Computed values

We ran DFT-HSE06 on free holes in TlDyTe₂ [#166] and found that its thermoelectric power at 600 K and a carrier density of 1e+18 cm⁻³ is 381 μV K⁻¹, its thermoelectric power at 600 K and a carrier density of 1e+19 cm⁻³ is 194 μV K⁻¹ and its thermoelectric power at 600 K and a carrier density of 1e+20 cm⁻³ is 66 μV K⁻¹.
When electrons in CaPtO3 [Cmcm] is calculated with r²SCAN+SOC, the thermoelectric power at 600 K and a carrier density of 1e+18 cm⁻³ is -763 μV K⁻¹, the thermoelectric power at 600 K and a carrier density of 1e+19 cm⁻³ is -565 μV K⁻¹, the thermoelectric power at 600 K and a carrier density of 1e+20 cm⁻³ is -367 μV K⁻¹ and the thermoelectric power at 600 K and a carrier density of 1e+21 cm⁻³ is -177 μV K⁻¹.
When electrons in Sb(SeO3)F [P21/m] is calculated with HSE06+SOC, the thermoelectric power at 600 K and a carrier density of 1e+18 cm⁻³ is -742 μV K⁻¹, the thermoelectric power at 600 K and a carrier density of 1e+19 cm⁻³ is -544 μV K⁻¹, the thermoelectric power at 600 K and a carrier density of 1e+20 cm⁻³ is -346 μV K⁻¹ and the thermoelectric power at 600 K and a carrier density of 1e+21 cm⁻³ is -154 μV K⁻¹.
When free holes in monazite-type calcium selenate is calculated with HSE06+SOC (remark: The holes are so heavy that they may hop rather than move in bands, which the calculation assumes), the thermoelectric power at 600 K and a carrier density of 1e+18 cm⁻³ is 826 μV K⁻¹, the thermoelectric power at 600 K and a carrier density of 1e+19 cm⁻³ is 628 μV K⁻¹, the thermoelectric power at 600 K and a carrier density of 1e+20 cm⁻³ is 430 μV K⁻¹ and the thermoelectric power at 600 K and a carrier density of 1e+21 cm⁻³ is 232 μV K⁻¹.
We ran r²SCAN+SOC on conduction-band electrons in YbZn₂As₂ [#164] (remark: The undoped crystal's own electrons and holes change the coefficient by 10 μV/K or more up to 10²⁰ per cm³ at 300 K, up to 10²¹ at 600 K and up to 10²¹ at 900 K, and the second set's often at heavier doping and lower temperature too. Those values hang on the overlap, and on giving electrons and holes the same relaxation time. r2SCAN can close a real gap. HSE06 gives these bands a gap of 0.55 eV) and found that its thermoelectric power at 600 K and a carrier density of 1e+18 cm⁻³ is -73 μV K⁻¹, its thermoelectric power at 600 K and a carrier density of 1e+19 cm⁻³ is -73 μV K⁻¹, its thermoelectric power at 600 K and a carrier density of 1e+20 cm⁻³ is -72 μV K⁻¹ and its thermoelectric power at 600 K and a carrier density of 1e+21 cm⁻³ is -61 μV K⁻¹.
We ran r²SCAN+SOC on free holes in SrRh₂B₂ [#70] (remark: The undoped crystal's own electrons and holes change the coefficient by 10 μV/K or more up to 10²¹ per cm³ at 300 K, up to 10²¹ at 600 K and up to 10²¹ at 900 K, and the second set's often at heavier doping and lower temperature too. Those values hang on the overlap, and on giving electrons and holes the same relaxation time. r2SCAN can close a real gap. HSE06 gives these bands no gap) and found that its thermoelectric power at 600 K and a carrier density of 1e+18 cm⁻³ is 21 μV K⁻¹, its thermoelectric power at 600 K and a carrier density of 1e+19 cm⁻³ is 21 μV K⁻¹, its thermoelectric power at 600 K and a carrier density of 1e+20 cm⁻³ is 22 μV K⁻¹ and its thermoelectric power at 600 K and a carrier density of 1e+21 cm⁻³ is 28 μV K⁻¹.
We ran r²SCAN+SOC on electrons in As2O5 [P41212] and found that its thermoelectric power at 600 K and a carrier density of 1e+18 cm⁻³ is -465 μV K⁻¹, its thermoelectric power at 600 K and a carrier density of 1e+19 cm⁻³ is -270 μV K⁻¹ and its thermoelectric power at 600 K and a carrier density of 1e+20 cm⁻³ is -104 μV K⁻¹.
We ran r²SCAN+SOC on conduction-band electrons in Y₂Hf₂O₅S₂ [#139] and found that its thermoelectric power at 600 K and a carrier density of 1e+18 cm⁻³ is -548 μV K⁻¹, its thermoelectric power at 600 K and a carrier density of 1e+19 cm⁻³ is -350 μV K⁻¹, its thermoelectric power at 600 K and a carrier density of 1e+20 cm⁻³ is -161 μV K⁻¹ and its thermoelectric power at 600 K and a carrier density of 1e+21 cm⁻³ is -61 μV K⁻¹.
When free holes in SnSiF₆ [#225] is calculated with r²SCAN+SOC, the thermoelectric power at 600 K and a carrier density of 1e+18 cm⁻³ is 813 μV K⁻¹, the thermoelectric power at 600 K and a carrier density of 1e+19 cm⁻³ is 614 μV K⁻¹, the thermoelectric power at 600 K and a carrier density of 1e+20 cm⁻³ is 416 μV K⁻¹ and the thermoelectric power at 600 K and a carrier density of 1e+21 cm⁻³ is 214 μV K⁻¹.
We ran r²SCAN+SOC on holes in Ba2SmNbO6 [Fm-3m] and found that its thermoelectric power at 600 K and a carrier density of 1e+18 cm⁻³ is 839 μV K⁻¹, its thermoelectric power at 600 K and a carrier density of 1e+19 cm⁻³ is 641 μV K⁻¹, its thermoelectric power at 600 K and a carrier density of 1e+20 cm⁻³ is 443 μV K⁻¹ and its thermoelectric power at 600 K and a carrier density of 1e+21 cm⁻³ is 248 μV K⁻¹.
We ran r²SCAN+SOC on holes in Al2SnO4 [Ama2] and found that its thermoelectric power at 600 K and a carrier density of 1e+18 cm⁻³ is 785 μV K⁻¹, its thermoelectric power at 600 K and a carrier density of 1e+19 cm⁻³ is 587 μV K⁻¹, its thermoelectric power at 600 K and a carrier density of 1e+20 cm⁻³ is 389 μV K⁻¹ and its thermoelectric power at 600 K and a carrier density of 1e+21 cm⁻³ is 197 μV K⁻¹.
We ran r²SCAN+SOC on conduction-band electrons in Ca₃PbH₂ [#63] (remark: The undoped crystal's own electrons and holes change the coefficient by 10 μV/K or more up to 10¹⁸ per cm³ at 300 K, up to 10¹⁹ at 600 K and up to 10¹⁹ at 900 K, and the second set's often at heavier doping and lower temperature too. Those values hang on the gap, and on giving electrons and holes the same relaxation time. r2SCAN usually makes a gap too narrow. HSE06 gives these bands a gap of 0.26 eV) and found that its thermoelectric power at 600 K and a carrier density of 1e+18 cm⁻³ is -95 μV K⁻¹, its thermoelectric power at 600 K and a carrier density of 1e+19 cm⁻³ is -178 μV K⁻¹ and its thermoelectric power at 600 K and a carrier density of 1e+20 cm⁻³ is -102 μV K⁻¹.
When conduction-band electrons in Ru₂TiGe [#225] is calculated with r²SCAN+SOC (remark: The undoped crystal's own electrons and holes change the coefficient by 10 μV/K or more up to 10¹⁹ per cm³ at 300 K, up to 10²⁰ at 600 K and up to 10²¹ at 900 K, and the second set's often at heavier doping and lower temperature too. Those values, of which some even have their sign reversed, hang on the gap, and on giving electrons and holes the same relaxation time. HSE06 gives these bands a gap of 0.69 eV), the thermoelectric power at 600 K and a carrier density of 1e+18 cm⁻³ is 72 μV K⁻¹, the thermoelectric power at 600 K and a carrier density of 1e+19 cm⁻³ is 34 μV K⁻¹, the thermoelectric power at 600 K and a carrier density of 1e+20 cm⁻³ is -178 μV K⁻¹ and the thermoelectric power at 600 K and a carrier density of 1e+21 cm⁻³ is -146 μV K⁻¹.
When free holes in HgZnTe₂ [#115] is calculated with r²SCAN+SOC (remark: The undoped crystal's own electrons and holes change the coefficient by 10 μV/K or more up to 10¹⁸ per cm³ at 600 K and up to 10¹⁹ at 900 K, and the second set's often at heavier doping and lower temperature too. Those values, of which some even have their sign reversed, hang on the gap, and on giving electrons and holes the same relaxation time. r2SCAN usually makes a gap too narrow. HSE06 gives these bands a gap of 0.67 eV), the thermoelectric power at 600 K and a carrier density of 1e+18 cm⁻³ is 255 μV K⁻¹, the thermoelectric power at 600 K and a carrier density of 1e+19 cm⁻³ is 319 μV K⁻¹, the thermoelectric power at 600 K and a carrier density of 1e+20 cm⁻³ is 164 μV K⁻¹ and the thermoelectric power at 600 K and a carrier density of 1e+21 cm⁻³ is 55 μV K⁻¹.
We ran r²SCAN+SOC on conduction-band electrons in Ca₂TiO₄ [#62] and found that its thermoelectric power at 600 K and a carrier density of 1e+18 cm⁻³ is -600 μV K⁻¹, its thermoelectric power at 600 K and a carrier density of 1e+19 cm⁻³ is -403 μV K⁻¹, its thermoelectric power at 600 K and a carrier density of 1e+20 cm⁻³ is -213 μV K⁻¹ and its thermoelectric power at 600 K and a carrier density of 1e+21 cm⁻³ is -71 μV K⁻¹.
We ran HSE06+SOC on conduction-band electrons in beta-distrontium silicate and found that its thermoelectric power at 600 K and a carrier density of 1e+18 cm⁻³ is -474 μV K⁻¹, its thermoelectric power at 600 K and a carrier density of 1e+19 cm⁻³ is -279 μV K⁻¹ and its thermoelectric power at 600 K and a carrier density of 1e+20 cm⁻³ is -110 μV K⁻¹.
When free holes in CaInNbO₅ [#15] is calculated with r²SCAN+SOC, the thermoelectric power at 600 K and a carrier density of 1e+18 cm⁻³ is 780 μV K⁻¹, the thermoelectric power at 600 K and a carrier density of 1e+19 cm⁻³ is 582 μV K⁻¹, the thermoelectric power at 600 K and a carrier density of 1e+20 cm⁻³ is 383 μV K⁻¹ and the thermoelectric power at 600 K and a carrier density of 1e+21 cm⁻³ is 181 μV K⁻¹.
When conduction-band electrons in Hg₂ZnS₃ [#156] is calculated with r²SCAN+SOC (remark: The undoped crystal's own electrons and holes change the coefficient by 10 μV/K or more up to 10¹⁸ per cm³ at 600 K and up to 10¹⁸ at 900 K, and the second set's often at heavier doping and lower temperature too. Those values hang on the gap, and on giving electrons and holes the same relaxation time. r2SCAN usually makes a gap too narrow. HSE06 gives these bands a gap of 0.97 eV), the thermoelectric power at 600 K and a carrier density of 1e+18 cm⁻³ is -231 μV K⁻¹ and the thermoelectric power at 600 K and a carrier density of 1e+19 cm⁻³ is -107 μV K⁻¹.
We ran HSE06+SOC on conduction-band electrons in PbZnF₆ [#148] and found that its thermoelectric power at 600 K and a carrier density of 1e+18 cm⁻³ is -528 μV K⁻¹, its thermoelectric power at 600 K and a carrier density of 1e+19 cm⁻³ is -331 μV K⁻¹, its thermoelectric power at 600 K and a carrier density of 1e+20 cm⁻³ is -150 μV K⁻¹ and its thermoelectric power at 600 K and a carrier density of 1e+21 cm⁻³ is -42 μV K⁻¹.
When conduction-band electrons in HfZrON₂ [#107] is calculated with r²SCAN+SOC, the thermoelectric power at 600 K and a carrier density of 1e+18 cm⁻³ is -567 μV K⁻¹, the thermoelectric power at 600 K and a carrier density of 1e+19 cm⁻³ is -368 μV K⁻¹, the thermoelectric power at 600 K and a carrier density of 1e+20 cm⁻³ is -173 μV K⁻¹ and the thermoelectric power at 600 K and a carrier density of 1e+21 cm⁻³ is -29 μV K⁻¹.
We ran HSE06+SOC on conduction-band electrons in Ge₃Sb₂O₉ [#176] and found that its thermoelectric power at 600 K and a carrier density of 1e+18 cm⁻³ is -663 μV K⁻¹, its thermoelectric power at 600 K and a carrier density of 1e+19 cm⁻³ is -465 μV K⁻¹, its thermoelectric power at 600 K and a carrier density of 1e+20 cm⁻³ is -269 μV K⁻¹ and its thermoelectric power at 600 K and a carrier density of 1e+21 cm⁻³ is -88 μV K⁻¹.
When free holes in zinc tin diphosphide [#115] is calculated with HSE06+SOC, the thermoelectric power at 600 K and a carrier density of 1e+18 cm⁻³ is 604 μV K⁻¹, the thermoelectric power at 600 K and a carrier density of 1e+19 cm⁻³ is 408 μV K⁻¹, the thermoelectric power at 600 K and a carrier density of 1e+20 cm⁻³ is 224 μV K⁻¹ and the thermoelectric power at 600 K and a carrier density of 1e+21 cm⁻³ is 81 μV K⁻¹.
When electrons in Sr4Hf3TiO12 [P-1] is calculated with HSE06+SOC, the thermoelectric power at 600 K and a carrier density of 1e+18 cm⁻³ is -600 μV K⁻¹, the thermoelectric power at 600 K and a carrier density of 1e+19 cm⁻³ is -402 μV K⁻¹, the thermoelectric power at 600 K and a carrier density of 1e+20 cm⁻³ is -204 μV K⁻¹ and the thermoelectric power at 600 K and a carrier density of 1e+21 cm⁻³ is -50 μV K⁻¹.
When free holes in KAlAs₂O₇ [#2] is calculated with r²SCAN+SOC (remark: The holes are so heavy that they may hop rather than move in bands, which the calculation assumes), the thermoelectric power at 600 K and a carrier density of 1e+18 cm⁻³ is 765 μV K⁻¹, the thermoelectric power at 600 K and a carrier density of 1e+19 cm⁻³ is 566 μV K⁻¹, the thermoelectric power at 600 K and a carrier density of 1e+20 cm⁻³ is 368 μV K⁻¹ and the thermoelectric power at 600 K and a carrier density of 1e+21 cm⁻³ is 167 μV K⁻¹.
When free holes in NaSr₃TaO₆ [#167] is calculated with r²SCAN+SOC, the thermoelectric power at 600 K and a carrier density of 1e+18 cm⁻³ is 818 μV K⁻¹, the thermoelectric power at 600 K and a carrier density of 1e+19 cm⁻³ is 620 μV K⁻¹, the thermoelectric power at 600 K and a carrier density of 1e+20 cm⁻³ is 422 μV K⁻¹ and the thermoelectric power at 600 K and a carrier density of 1e+21 cm⁻³ is 226 μV K⁻¹.
When conduction-band electrons in zirconium phosphite [#147] is calculated with HSE06+SOC, the thermoelectric power at 600 K and a carrier density of 1e+18 cm⁻³ is -652 μV K⁻¹, the thermoelectric power at 600 K and a carrier density of 1e+19 cm⁻³ is -454 μV K⁻¹, the thermoelectric power at 600 K and a carrier density of 1e+20 cm⁻³ is -265 μV K⁻¹ and the thermoelectric power at 600 K and a carrier density of 1e+21 cm⁻³ is -130 μV K⁻¹.
When conduction-band electrons in Mg₂CdTeSe₂ [#36] is calculated with r²SCAN+SOC, the thermoelectric power at 600 K and a carrier density of 1e+18 cm⁻³ is -372 μV K⁻¹, the thermoelectric power at 600 K and a carrier density of 1e+19 cm⁻³ is -186 μV K⁻¹ and the thermoelectric power at 600 K and a carrier density of 1e+20 cm⁻³ is -58 μV K⁻¹.
We ran DFT-HSE06 on free holes in samarium monobismuthide [#225] and found that its thermoelectric power at 600 K and a carrier density of 1e+18 cm⁻³ is -8 μV K⁻¹, its thermoelectric power at 600 K and a carrier density of 1e+19 cm⁻³ is -8 μV K⁻¹, its thermoelectric power at 600 K and a carrier density of 1e+20 cm⁻³ is -7 μV K⁻¹ and its thermoelectric power at 600 K and a carrier density of 1e+21 cm⁻³ is 9 μV K⁻¹.
When electrons in Sn2Te5 [C2/m] is calculated with HSE06+SOC, the thermoelectric power at 600 K and a carrier density of 1e+18 cm⁻³ is -251 μV K⁻¹, the thermoelectric power at 600 K and a carrier density of 1e+19 cm⁻³ is -250 μV K⁻¹, the thermoelectric power at 600 K and a carrier density of 1e+20 cm⁻³ is -153 μV K⁻¹ and the thermoelectric power at 600 K and a carrier density of 1e+21 cm⁻³ is -84 μV K⁻¹.
We ran r²SCAN+SOC on electrons in Y2Ti2O7 [Cmc21] and found that its thermoelectric power at 600 K and a carrier density of 1e+18 cm⁻³ is -768 μV K⁻¹, its thermoelectric power at 600 K and a carrier density of 1e+19 cm⁻³ is -570 μV K⁻¹, its thermoelectric power at 600 K and a carrier density of 1e+20 cm⁻³ is -371 μV K⁻¹ and its thermoelectric power at 600 K and a carrier density of 1e+21 cm⁻³ is -168 μV K⁻¹.
We ran HSE06+SOC on conduction-band electrons in CsHS₂O₆F₂ [#15] and found that its thermoelectric power at 600 K and a carrier density of 1e+18 cm⁻³ is -506 μV K⁻¹, its thermoelectric power at 600 K and a carrier density of 1e+19 cm⁻³ is -310 μV K⁻¹ and its thermoelectric power at 600 K and a carrier density of 1e+20 cm⁻³ is -133 μV K⁻¹.
We ran HSE06+SOC on conduction-band electrons in HgGa₂Se₂ [#166] and found that its thermoelectric power at 600 K and a carrier density of 1e+18 cm⁻³ is -543 μV K⁻¹, its thermoelectric power at 600 K and a carrier density of 1e+19 cm⁻³ is -347 μV K⁻¹, its thermoelectric power at 600 K and a carrier density of 1e+20 cm⁻³ is -169 μV K⁻¹ and its thermoelectric power at 600 K and a carrier density of 1e+21 cm⁻³ is -67 μV K⁻¹.